Calculated properties

Rh₃NiY₂Ge₄ (space group No. 115) by r²SCAN → calculated E_gap 0.00 eV
HfCu₂K₂Se₄ (space group No. 12) by HSE06 → calculated E_gap 0.66 eV
Fe₃Mg₂Ge (space group No. 194) by HSE06 → calculated E_gap 0.00 eV
Al₂Ge₂O₇ (space group No. 12) by HSE06 → calculated E_gap 5.70 eV
TiSn₂V₃P₆O₂₄ (space group No. 1) by HSE06 → calculated E_gap 1.86 eV
CaBa₂O₂I₂ (space group No. 139) by HSE06 → calculated E_gap 4.40 eV
Ba2SrPbS4 (space group Imma) by HSE06 → calculated E_gap 2.90 eV
NiSc₂P₂ (space group No. 194) by HSE06 → calculated E_gap 0.00 eV
CdHgGeSe₄ (space group No. 82) by r2SCAN+rVV10 → calculated E_gap 1.12 eV
PtNiTe₃ (space group No. 166) by HSE06 → calculated E_gap 0.00 eV
TaAg₂CsS₄ (space group No. 40) by HSE06 → calculated E_gap 3.14 eV
Fe₂GdGeP (space group No. 107) by HSE06 → calculated E_gap 0.00 eV